With r2SCAN+rVV10, we obtain for V2O5 (Cc) a ρ_calc of 3.37 g/cm³ and an energy of cohesion of 5.93 eV/atom. As measured, V2O5 (Pmmn) has a cohesive energy of 5.6292 eV per atom (0 K). As measured, V2O5 (orthorhombic, Pmmn) has a density of 3.36 g/cm³. Calculations on SrBeF4 (P21/c) with DFT-r2SCAN yield a ρ_calc of 3.87 g/cm³ and a signed distance to the hull of all other phases (positive above) of 8 meV/atom. With r2SCAN+rVV10, we obtain for ScAgS₂ (Fd3̄m) a ρ_calc of 4.71 g/cm³, a signed distance to the hull of all other phases (positive above) of 30 meV/atom and an energy of cohesion of 4.79 eV/atom. Calculations on SrTl₂F₄ (P3̄m1) with DFT-r2SCAN yield a ρ_calc of 6.50 g/cm³, a signed distance to the hull of all other phases (positive above) of 25 meV/atom and an energy of cohesion of 4.22 eV/atom. With r2SCAN+rVV10, we obtain for CsHfOF3 (P-62m) a ρ_calc of 5.73 g/cm³ and an energy of cohesion of 5.83 eV/atom. With DFT-r2SCAN, we obtain for Ag3VO4 (R3c) a ρ_calc of 6.36 g/cm³, a signed distance to the hull of all other phases (positive above) of 31 meV/atom and an energy of cohesion of 4.31 eV/atom. Calculations on TlCsO₂ (C2/c) with DFT-r2SCAN yield a ρ_calc of 6.51 g/cm³. Calculations on Sc₃IF₈ (P4/mmm) with DFT-r2SCAN yield a ρ_calc of 3.06 g/cm³, a signed distance to the hull of all other phases (positive above) of 26 meV/atom and an energy of cohesion of 5.62 eV/atom.